Computed values

| formula | space group | system | theory | remark | result |
|---|---|---|---|---|---|
| an adlayer of CH3 on Rh(111) | - | 1.01 nm² cell | RPBE//rev-vdW-DF2 | - | integral adsorption energy per adsorbate at 1.0 nm⁻² (negative if bound) -1.41 eV; integral adsorption energy per adsorbate at 3.0 nm⁻² (negative if bound) -1.37 eV; integral adsorption energy per adsorbate at 6.0 nm⁻² (negative if bound) -1.38 eV; integral adsorption energy per adsorbate at 7.0 nm⁻² (negative if bound) -1.35 eV; integral adsorption energy per adsorbate at 7.9 nm⁻² (negative if bound) -1.31 eV; integral adsorption energy per adsorbate at 8.9 nm⁻² (negative if bound) -1.21 eV |
| α-quartz SiO2 | #154 | boron-nitrogen pair (BSi–NO), charge +1, spin 1/2, about C1 symmetry | r²SCAN on HSE06 geometries | - | integrated spin density summed over all B sites -0.01 electrons; integrated spin density summed over all N sites 0.66 electrons; integrated spin density summed over all O sites 0.34 electrons; integrated spin density summed over all Si sites 0.01 electrons |
| HfCl4 adsorbed on Si(111), with one F on each top Si atom | - | coverage 0.87 per nm², reacted: split into HfFCl3 (with F from the surface, on F) and Cl (on Si), 1 Hf-Cl bond opened | r²SCAN+rVV10 | not checked against measurements; an idealized termination; other products may be lower | reactive adsorption energy relative to the gas-phase molecule (negative = exothermic) -0.49 eV |
| NH2/H-terminated GaN(10-10) (one NH2 on each top-layer Ga, one H on each top-layer N) | - | Hf atom (in Cl3Hf; bonded to 3 Cl, and to 2 N of the surface) of the adsorbed product of the step N-H* + HfCl4 → N-HfCl3* + HCl, coverage 1.01 per nm² | HSE06 ΔSCF on r²SCAN+rVV10 geometries | its lab check passed, but had no case like this; its calibration, in a metal, may not carry over; the product may have lower forms; less sure for a transition metal in a compound | E_B(Hf 4f7/2) (adsorbate-free surface E_vac = 0, calibrated to one experimental line) 20.54 eV |
| non-crystalline InGaZnO4 formed by cooling at 270 kelvin per picosecond | - | O atom (neighbours Ga at 1.82 Å (which has 4 O), In at 2.10 Å (5 O), In at 2.45 Å (6 O)), defect-free, quenched sample 4, rearranged to a lower form, 1 eV broadening, energy scale calibrated to ZnO's measured peak | r²SCAN with a full core hole | such values missed their lab check; a learned potential made the glass | O K-edge absorption onset at a cross section of 0.25 Mb 531.23 eV; spectral centroid E_c of the oxygen K-edge absorption in the range 528 to 548 eV 538.32 eV; position of the 1st of 4 absorption peaks at the O K edge 533.4 eV; E_peak (O K-edge XAS, 2nd of 4 peaks) 536.7 eV; position of the 3rd of 4 oxygen K-edge X-ray absorption peaks 538.4 eV; photon energy of the 4th of 4 absorption maxima at the oxygen K edge 547.3 eV |
| the gas-phase dissociation RuCl2(CO)4 → RuCl(CO)4 + Cl | - | - | ωB97M-V//ωB97X-D3(BJ) | not checked against measurements | 0 K bond dissociation energy 3.20 eV |
| an intermediate of the gas-phase ligand exchange TaCl5 + Al(C2H5)3 → Ta(C2H5)Cl4 + Al(C2H5)2Cl | - | singlet, with both the old and the new bonds | ωB97X-D3(BJ) | - | entropy relative to the separated reactants at 298 K and 1 bar -203.8 J/(mol K); d(Ta–H) of the additional bond between the reactants 2.19 angstrom; Mayer bond order for the additional inter-reactant Ta-H bond 0.14; sum of Hirshfeld charges on the atoms of the first reactant 0.03 e |
| Cu | Fm-3m | Zn on Cu's site next to a vacancy of Cu, in the lowest form on its migration path | r²SCAN | a rival form or path lies close; the same calculation in PBEsol missed its lab check | lowest principal value of the force dipole tensor (positive when it dilates the crystal) -2.5 eV; P_2, elastic dipole tensor eigenvalue with P_1 ≤ P_2 ≤ P_3 (positive for expansion) -2.1 eV; highest principal component of the elastic dipole tensor, P_max (positive for expansion of the host) -1.8 eV |
| MoO(C6H6) on Mo(110) with 10.7 preadsorbed O atoms per nm² | - | 1.12 nm² cell | rev-vdW-DF2 | the layer rearranges into a higher form than its reference, and a lower one may exist; the layer has a lower arrangement that the search missed | shortest adsorbate-surface Mo-Mo bond length 2.58 angstrom; nearest-neighbour O_ads–Mo_surf distance 2.06 angstrom; max. Mo-C bond length (adsorbate) 2.39 angstrom; longest carbon-carbon bond length in the adsorbate 1.43 angstrom; internal Mo-O bond length of the adsorbate 2.05 angstrom |
| elementary step CH3CH2CH2* + * → CH3CH2CH* + H* on Ru(10-11) | - | - | RPBE//rev-vdW-DF2 | - | E_TS − E_IS, with the adsorbed reactant as initial state 0.38 eV |
| an antiparallel bilayer of Bi2Se3 on InSe in AbbA BaCbA stacking | - | sites lettered from the bottom, anions in capitals, strained to a common lattice | r²SCAN+rVV10 | not checked against measurements | interlayer gap Δz between the interfacial atomic planes 3.077 angstrom; potential step (top vacuum minus bottom vacuum) 17.4 mV; interlayer C-mode frequency (rigid-layer approximation) 10.7 cm⁻¹; interlayer breathing frequency ω_LB in the rigid-layer model 21.8 cm⁻¹; Δn_e transferred from the lower to the upper layer 0.43 ×10¹² cm⁻² |
| gaseous TaF4Cl | - | name: chlorotetrafluorotantalum | binary-encounter-Bethe (BEB) theory on Hartree-Fock orbitals with an ωB97M-V threshold | not checked against measurements; Hartree-Fock's electronic state may differ from DFT's | rate coefficient for ionization by electron impact (Maxwell–Boltzmann distribution, k_BT_e = 2 eV) 3.2e-17 m³/s; rate coefficient for ionization by electron impact (Maxwell–Boltzmann distribution, k_BT_e = 3 eV) 4.7e-16 m³/s; rate coefficient for ionization by electron impact (Maxwell–Boltzmann distribution, k_BT_e = 5 eV) 5.1e-15 m³/s; rate coefficient for ionization by electron impact (Maxwell–Boltzmann distribution, k_BT_e = 10 eV) 4e-14 m³/s |
| reaction SiH2N(CH3)2* → SiHN(CH3)2* + H* on Si-terminated ZrSi2(021) (axes c < a < b) | - | - | r²SCAN+rVV10//rev-vdW-DF2 | not checked against measurements | surface reaction energy ΔE, each adsorbate in its own cell -0.40 eV |
| B4 ZnO | - | tin-vacancy pair (SnZn–VZn), charge +1, spin 1/2, about C1 symmetry, nucleus: O with 4 Zn at 1.95 to 1.99 Å, 3.02 Å from the atom with the most spin | r²SCAN on HSE06 geometries | in a test radical the isotropic part was over 25% off the all-electron value | isotropic ¹⁷O hyperfine constant A_iso -5.00 MHz; A_dip(¹⁷O) (A∥ = A_iso + 2A_dip) -7.80 MHz |
| 4H-SiC | - | nickel interstitial defect (Ni_i), 4H polytype, charge +2, spin 1, about C3v symmetry, nucleus: Ni with 6 C at 2.08 to 2.26 Å and 6 Si at 2.15 to 2.56 Å, part of the defect and with the most spin | HSE06 | not checked against measurements | C_Q(⁶¹Ni) 0.52 MHz |
| amorphous oxide with a metal composition of In:Ga:Zn = 2:1:1 | - | Ga atom (bonded to 4 O and 1 H; to 4 O without the defect; 1.71 Å from the defect) at an O vacancy holding one H (charge -1; as H on metal; the missing O was bonded to 2 Ga and 1 Zn; nearest metals Ga at 1.7 Å, Ga at 1.9 Å, Zn at 2.4 Å, Ga at 2.6 Å and Ga at 3.7 Å) | LAK on r²SCAN geometries | such values missed their lab check; a learned potential made the glass; the structure isn't a minimum in HSE06; metals trap two of the electrons, and in HSE06 such forms are almost never as stable as charge +1 | C_Q (e²qQ/h) of ⁷¹Ga -11.1 MHz |
| gas-phase reaction Ru(Me-amd)2(CO)2 → Ru(Me-amd)2(CO) + CO | - | Me-amd: N,N'-dimethylacetamidinate | ωB97M-V//PBE0-D3(BJ) | this method missed its lab check | ΔH_rxn at 298 K 163.2 kJ/mol |
| zinc-blende AlAs | - | rhodium-on-aluminum substitution (RhAl) | DD-RSH-CAM | less sure for a partly filled d or f shell | donor level (+1/0) above E_v 0.60 eV; donor level (+1/0) below E_c 1.64 eV; acceptor level (0/−1) above E_v 1.12 eV; acceptor level (0/−1) below E_c 1.11 eV |
| chd adsorbed on Al-terminated Al3Ti(110) | - | chd: 1,3-cyclohexadiene | rev-vdW-DF2 | - | nearest-neighbour C_ads–Al_surf distance 2.18 angstrom; longest carbon-carbon bond length in the adsorbate 1.55 angstrom |
| monoclinic (P21/c) Hf0.5Zr0.5O2 with La on 3.12% and Al on 3.12% of cation sites and compensating vacancies on 1.56% of O sites | - | stress-free, one quasi-random Hf15Zr15LaAlO63 cell | GGA-PBEsol | - | mean strain-clamped static permittivity, electronic plus ionic 20.0; lowest principal low-frequency permittivity at constant strain, electronic plus ionic 16.9; intermediate principal value of the clamped static dielectric tensor 21.1; largest principal static relative permittivity ε^S 22.1 |
| bare Mo(110) versus 4H-SiC(0001), with one OH on each top Si atom | - | initial uptake of MoO2Cl2 with no inhibitor, precursor at 10 Pa | transition-state theory on rev-vdW-DF2//r²SCAN+rVV10 (no better than guessing on published processes) | this method missed its lab check on sticking probabilities; first steps on ideal surfaces, not a film's selectivity; this approach missed its lab check on selectivity; uptake on Mo(110) may be too high; uptake on hydroxylated SiC is rough | decimal log of the ratio of uptake rates on Mo(110) and on OH-terminated SiC at 250 °C 9.8; decimal log of the ratio of uptake rates on Mo(110) and on OH-terminated SiC at 400 °C 9.0; decimal log of the ratio of uptake rates on Mo(110) and on OH-terminated SiC at 550 °C 8.4 |
| third transition state in the aqueous cleavage of the Ge-Si bond of Ge(OH)3-SiH3 (a cluster model of SiGe) by water | - | 3 further explicit waters, in pure water, associative path; at this point: 2 H transfers | ωB97M-V/SMD//B3LYP-D4 | - | IAO atomic charge at the Ge centre 1.79 e; IAO charge on the leaving Si -0.20 e |
| gas-phase dissociation SnCl3(StBu) → SnCl2(StBu) + Cl | - | - | B2GP-PLYP-D3(BJ)//ωB97X-D3(BJ) | not checked against measurements | 0 K bond dissociation energy 3.54 eV |
| the gas-phase ion-pair formation e⁻ + GaHFCl → GaHCl⁺ + F⁻ + e⁻ | - | - | PBE0-D3(BJ)//ωB97X-D3(BJ) | not checked against measurements | thermochemical reaction threshold ΔE(0 K) 9.62 eV |
| wurtzite AlN with Sc on 25% of the cation sites | - | stress-free, one quasi-random Al36Sc12N48 cell, uniform polarization reversal through the layered hexagonal structure | GGA-PBEsol | - | spontaneous polarization P_s (half the switched charge along c) 115.6 μC/cm2 |
| AlN(10-10) surface terminated by one NH2 per top-layer Al and one H per top-layer N | - | reaction N-H* + WF6 → N-WF5* + HF (first ligand exchange), 0.93 nm² cell | HSE06-D3(BJ)//r²SCAN+rVV10 | r2SCAN+rVV10 missed its lab check on barriers; other bonds change too | forward reaction barrier from the adsorbed state 0.89 eV; relative energy of the transition state (zero = separated reactants) -0.57 eV; reverse barrier height with respect to the products in their adsorbed state 1.23 eV; effective energy barrier including the desorption step (largest climb from any state to any later state) 0.89 eV |
| CH2CH* on Ni/Si-terminated NiSi(111) | - | - | RPBE//rev-vdW-DF2 | the same calculation in rev-vdW-DF2 missed its lab check | formation energy w.r.t. CH4(g) + H2(g) 1.54 eV |
| wurtzite AlN with Ca on 16.7% of the cation sites and Ti on 16.7% of the cation sites | - | (0001) film at +1% biaxial strain, one quasi-random Al32Ca8Ti8N48 cell, single domain | r²SCAN+rVV10 | not checked against measurements | piezoelectric coefficient e33 1.70 C m⁻²; piezoelectric coefficient e31 -0.51 C m⁻²; piezoelectric coefficient e15 -0.23 C m⁻²; piezoelectric stress constant e31,f of a clamped thin film -1.35 C m⁻² |
| H-terminated Si0.5Ge0.5(100)-(2×1) (one H per dimer atom) | - | C atom (in C5H11O2; bonded to 4 C) of reacted tBuCOOH (turned into C5H11O2 (with H from the slab, on Si)), coverage 0.82 per nm² | r²SCAN on r²SCAN+rVV10 geometries | one random arrangement of the alloy; other products may be lower | ground-state partial charge on C from Bader analysis 0.09 e; Bader charge on C in the core-hole state, including the charge of the hole -0.99 e; screening electrons gained by the adsorbate with the core hole (Bader count, which overstates charge transfer) 0.11 |
| interstitial P at the Σ3 (111)[1-10] symmetric tilt grain boundary in bcc W | - | one P atom per 0.17 nm² of boundary, pulled along its normal at 0 K with the lateral lattice held, 30-site bicrystal 4.5 Å across at its narrowest with boundaries 14 Å apart, strain counted from the clean bicrystal's length | r²SCAN | a rearranged structure's, as its atoms slid first | distance between the W-W neighbours that the load stretches most (at the highest stress) 3.58 Å; radius of the largest void, to the nearest nucleus (at the highest stress) 2.3 Å; largest lateral slip between neighbouring atoms (at the highest stress) 0.5 Å |
| F-43m InAs containing 5.6×10²⁰ cm⁻³ of Ge_In defects (3.12% of In sites) | - | periodic array of neutral dopants, at the undoped r2SCAN+rVV10 lattice | r²SCAN | the same calculation in HSE06 missed its lab check | SOC-induced change in the optical effective mass (undoped host, rigid-band approximation, same electron concentration) 0.0 % |
| gas-phase reaction Mn(hfac)2 → Mn(hfac) + hfac | - | hfac: hexafluoroacetylacetonato | ωB97M(2)//PBE0-D3(BJ) | not checked against measurements | BDE at 298 K 465.5 kJ/mol |